Calculated properties

Ba₂TlPCl₂ (112̄0) surface (space group P6̄m2, #187), film 4.4 angstroms in thickness | DFT (r2SCAN) | mean nearest-neighbour distance 3.013 Å | film thickness (nucleus to nucleus) 2.429 Å | shortest interatomic distance 2.997 Å
MgPbSnSe₃ (112̄0) surface (space group P3m1, #156), film 4.1 angstroms in thickness | hybrid DFT (HSE06) | mean nearest-neighbour distance 2.674 Å | film thickness (nucleus to nucleus) 2.124 Å | shortest interatomic distance 2.604 Å
Nb4W5 (space group I4/mmm), (100) surface, 14.4 Å film | DFT (r2SCAN) | mean nearest-neighbour distance 2.714 Å | film thickness (nucleus to nucleus) 12.75 Å | shortest interatomic distance 2.545 Å
In₅Te₂SeS₂ (112̄0) surface (space group R3̄m, #166), film 4.1 angstroms in thickness | DFT (r2SCAN) | mean nearest-neighbour distance 2.708 Å | film thickness (nucleus to nucleus) 3.005 Å | shortest interatomic distance 2.521 Å
Al5S8 (space group F-43m), (001) surface, 9.8 Å film | DFT (r2SCAN) | mean nearest-neighbour distance 2.304 Å | film thickness (nucleus to nucleus) 7.782 Å | shortest interatomic distance 2.233 Å
La₃IrNi₂Zn₃ (101̄0) surface (space group P6̄2m, #189), film 12.3 angstroms in thickness | DFT (r2SCAN) | mean nearest-neighbour distance 2.693 Å | film thickness (nucleus to nucleus) 11.18 Å | shortest interatomic distance 2.579 Å
Ba₂SeTe (112̄0) surface (space group R3̄m, #166), film 19.0 angstroms in thickness | hybrid DFT (HSE06) | mean nearest-neighbour distance 3.297 Å | film thickness (nucleus to nucleus) 17.13 Å | shortest interatomic distance 3.179 Å
AuTlBr4 (space group C2/m), sheet, 1 layer | r²SCAN+rVV10 | mean nearest-neighbour distance 2.606 Å | distance between the outermost atomic planes 3.482 Å | lattice parameter a 4.165 Å | lattice constant b 7.391 Å
Ca₂Pd₆Ga (001) surface (space group C2/m, #12), film 5.9 angstroms in thickness | DFT (r2SCAN) | mean nearest-neighbour distance 2.589 Å | film thickness (nucleus to nucleus) 3.676 Å | shortest interatomic distance 2.471 Å
Pd₂Al (100) surface (space group Pnma, #62), film 8.1 angstroms in thickness | DFT (r2SCAN) | mean nearest-neighbour distance 2.549 Å | film thickness (nucleus to nucleus) 7.347 Å | shortest interatomic distance 2.506 Å
Ru₄PdSi₅ (110) surface (space group P4/mmm, #123), film 4.1 angstroms in thickness | DFT (r2SCAN) | mean nearest-neighbour distance 2.451 Å | film thickness (nucleus to nucleus) 2.054 Å | shortest interatomic distance 2.412 Å
NbVO₅ (010) surface (space group P2₁/m, #11), film 3.7 angstroms in thickness | hybrid DFT (HSE06) | mean nearest-neighbour distance 1.715 Å | film thickness (nucleus to nucleus) 2.224 Å | shortest interatomic distance 1.570 Å
In₂S₂Se (space group R3̄m, #166), ultrathin sheet, thickness 1 layer | HSE06+D3 | mean nearest-neighbour distance 2.596 Å | distance between the outermost atomic planes 6.151 Å | lattice parameter a 3.844 Å
Ta₃Nb₄Rh (110) surface (space group P4/mmm, #123), film 6.9 angstroms in thickness | DFT (r2SCAN) | mean nearest-neighbour distance 2.738 Å | film thickness (nucleus to nucleus) 4.695 Å | shortest interatomic distance 2.574 Å
SbAlTe₃ (001) surface (space group P1̄, #2), film 21.5 angstroms in thickness | DFT (r2SCAN) | mean nearest-neighbour distance 2.705 Å | film thickness (nucleus to nucleus) 20.09 Å | shortest interatomic distance 2.542 Å
BaIr (space group P63/mmc), (11-20) surface, 5.3 Å film | DFT (r2SCAN) | mean nearest-neighbour distance 2.786 Å | film thickness (nucleus to nucleus) 3.496 Å | shortest interatomic distance 2.422 Å